Simulation summary

crystal  case  method  remark  result
formation of TiN* and H* from adsorbed Ti(NH) on (100)-oriented TiN with N/Ti surface termination  -  rev-vdW-DF2  this method puts whole depositions too far uphill  reaction energy with each species adsorbed separately 0.61 eV
Si(001)-(2×1):H surface, apart from the reacting sites  reaction SiHCl* → Si* + HCl(g) (elimination from an adsorbed fragment; the group's Cl leaves with one of its own H atoms) bridging the two atoms of one dimer (Si and Si), in-plane supercell area 2.36 nm²  HSE06-D3(BJ)//r2SCAN+rVV10  not checked against measurements  energy change of reaction, final state = separated products 2.53 eV; reaction energy ΔE before by-product desorption, products adsorbed 2.34 eV; desorption energy of the gas-phase product 0.18 eV
reaction Ru(dmbd)(CO)* → Ru(dmbd)* + CO* on Ru(10-11)  dmbd: 2,3-dimethylbutadiene  r2SCAN+rVV10//rev-vdW-DF2  this method puts whole depositions too far uphill  reaction energy with each species adsorbed separately 0.16 eV
MoCl₅ + SiH₃ → MoCl₄ + SiH₃Cl reaction with all species adsorbed on the Si-terminated (112) surface of the tetragonal phase of MoSi₂  -  optB88-vdW//rev-vdW-DF2  this method puts whole depositions too far uphill  reaction energy with each species adsorbed separately 0.60 eV
reaction Mo(CH2CHCH2)Cp(CO)2* → MoCp(CO)2* + CH2CHCH2* on Mo(110)  -  rev-vdW-DF2  this method puts whole depositions too far uphill  reaction energy with each species adsorbed separately -1.34 eV
Ge(001)-(2×1):H surface, apart from the reacting sites  reaction Ge2H6(g) → GeH3* + GeH3* (dissociative adsorption; GeH3 goes to the Sn atom and GeH3 to the Ge atom) at the two atoms of one dimer (bare Ge and bare Sn), in-plane supercell area 2.56 nm²  r2SCAN+rVV10  not checked against measurements; other bonds change too; the product isn't quite the equation's  product energy referenced to the separated reactants -0.47 eV
the reaction AlHI* → AlH* + I* on Al/Rh-terminated RhAl(110)  -  rev-vdW-DF2  this method puts whole depositions too far uphill; a bond is so stretched that an adsorbate may be little more than its pieces  reaction energy with each species adsorbed separately -0.10 eV
Ni/Si-terminated NiSi(111): SiCl₂OC(CH₃)(CHC(CH₃)(O))* -> acac* + SiCl₂*  acac: acetylacetonate  RPBE//rev-vdW-DF2  not checked against measurements; the surface itself rearranges  reaction energy with each species adsorbed separately -0.34 eV
bare Cu₂O(111) surface  ligand transfer O* + SO2Cl2 → O-SO2Cl* + Cl*, which hands Cl to a top Cu atom (originally bonded to 1 O), 1.24 nm² slab cell  RPBE//r2SCAN+rVV10  not checked against measurements  energy of reaction, separated reactants to product -1.53 eV
a-SiO₂ (4.1 OH/nm²)  reaction O-[C4H12NSi]* + MoO2Cl2 → O-MoOCl2(O[C4H12NSi])* at a full inhibitor layer of bis(dimethylamino)dimethylsilane (bound by SiMe2(NMe2)2 + H* → SiC4H12N* + C2H7N; 2.1 per nm²), less one molecule per cell,, in-plane cell area 1.45 nm²  HSE06-D3(BJ)//r2SCAN+rVV10  not checked against measurements; one patch of a glass that a learned potential made; the reference layer relaxed to a lower form; the slab has a lower form  energy change of reaction from isolated reactants to adsorbed products -0.39 eV
the reaction CH4* → CH3* + H* on Si-terminated tetragonal WSi2(112)  -  rev-vdW-DF2  not checked against measurements  reaction energy with each species adsorbed separately -0.87 eV
phosphosilicate glass with one P to eight Si (modelled as Si32P4O74)  reaction Si-O + NH3 → Si-NH2 + H-O of one molecule with one Si-O bond, mean over 3 typical bonds  r2SCAN+rVV10  this method missed its lab check on reaction energies; the glass is a bond-switching model; at some sites the attacked bond doesn't fully break  ΔrE relative to the infinitely separated molecule and glass, negative if exoergic 0.80 eV
the reaction ScCpCl* → ScCl* + (Cp)* on Al/Sc-terminated Al3Sc(111)  -  RPBE//rev-vdW-DF2  this method puts whole depositions too far uphill  reaction energy with each species adsorbed separately 1.27 eV
organosilica glass (SiCOH) with Si:CH3 = 3:1 (model composition Si₃₀C₁₀O₅₅H₃₀)  reaction Si-O + H2O → Si-OH + H-O of one molecule with one Si-O bond, minimum over the sampled bonds of this type  r2SCAN on r2SCAN+rVV10 geometries  the same calculation in r2SCAN+rVV10 missed its lab check on reaction energies; the glass is a bond-switching model  ΔrE relative to the infinitely separated molecule and glass, negative if exoergic -0.64 eV
the reaction CoF* → Co* + F* on Co/Si-terminated CoSi(100)  -  r2SCAN+rVV10//rev-vdW-DF2  this method puts whole depositions too far uphill; the energy of spin polarization is rev-vdW-DF2's; the slab's lower magnetic state isn't used  reaction energy with each species adsorbed separately 0.12 eV
elementary step CHCHCHCHC(C)O* + O* → CCHCHCHC(C)O* + OH* on Ir(211)  -  optB88-vdW//rev-vdW-DF2  not checked against measurements  reaction energy with each species adsorbed separately 0.15 eV
amorphous SiCN:H with a hydrogen content of 39 at.% (simulation cell Si₃₆N₂₂C₂₈H₅₄)  reaction Si-H + H2 → Si-H + H2 of one molecule with one Si-H bond, local environment of one typical 1.49 Å bond: 1 H, 1 N and 2 C around the attacked Si, 1 Si on the leaving H  r2SCAN+rVV10  this method missed its lab check on reaction energies; the glass is a bond-switching model; an exchange, so it measures only a rearrangement of the glass  reaction energy E_rxn (w.r.t. the isolated molecule and bare glass, by-product outgassed, negative if downhill) 0.00 eV
surface reaction cyclo[CH(SiCl₂)CHCHCHCH]* → cyclo[CH(SiCl)CHCHCHCH]* + Cl* on a δ-Ni₂Si(100) surface terminated by Ni (axes chosen so that b < a < c)  -  rev-vdW-DF2  not checked against measurements  reaction energy with each species adsorbed separately -0.06 eV
clean copper (111) surface  reaction Hf(NMe2)4 → C8H23HfN4* + H* (by C-H scission; Hf(NMe2)4 = tetrakis(dimethylamido)hafnium) at a full inhibitor layer of (dimethylamino)dimethyl(octyl)silane (bound by SiMe2(nOct)(NMe2) → SiC12H28N* + ½ H2; 1.3 per nm²), in-plane cell area 1.48 nm²  r2SCAN+rVV10  not checked against measurements; the inhibitors move aside, over an unknown barrier  energy change of reaction from isolated reactants to adsorbed products 0.55 eV
surface decomposition of SiClF₃* to SiClF₂* + F* on the Si termination of TiSi₂(111) in the C54 phase  -  rev-vdW-DF2  not checked against measurements  reaction energy with each species adsorbed separately -0.21 eV
amorphous Al2O3 with 7.2 OH per nm²  reaction O-H* + Mo(MeCp)(CO)2(NO) → O-Mo(CO)2(NO)* + MeCpH (Mo(MeCp)(CO)2(NO) = dicarbonyl(methylcyclopentadienyl)(nitrosyl)molybdenum) at a full inhibitor layer of (dimethylamino)trimethylsilane (bound by SiMe3(NMe2) + H* → SiC3H9* + C2H7N; 2.7 per nm²), 1.11 nm² cell  r2SCAN+rVV10  not checked against measurements; one patch of a glass that a learned potential made; the slab has a lower form  energy change of reaction from isolated reactants to adsorbed products 1.68 eV; E(separated products) − E(separated reactants) 1.14 eV
Al(CH₃)₃Cl(ads) → Al(CH₃)₃(ads) + Cl(ads) on Al-terminated Al₃Ta(110)  -  rev-vdW-DF2  this method puts whole depositions too far uphill  reaction energy with each species adsorbed separately -0.39 eV
a-SiC:H with 42 at.% H (modeled as Si₄₀C₄₄H₆₀)  reaction Si-H + HCl → Si-Cl + H2 of one molecule with one Si-H bond, one site selected for low TS energy, d(Si–H) = 1.49 Å, attacked Si with 1 H and 3 C neighbors, leaving H with 1 Si  rev-vdW-DF2 on r2SCAN+rVV10 geometries  the same calculation in r2SCAN+rVV10 missed its lab check on reaction energies; the glass is a bond-switching model  reaction energy E_rxn (w.r.t. the isolated molecule and bare glass, by-product outgassed, negative if downhill) -0.84 eV
decomposition of adsorbed AlH₂(CH₂CHCH₂) to adsorbed AlH₂ and adsorbed CH₂CHCH₂ on Al/Ni-terminated NiAl(110)  -  optB88-vdW//rev-vdW-DF2  this method puts whole depositions too far uphill  reaction energy with each species adsorbed separately 0.36 eV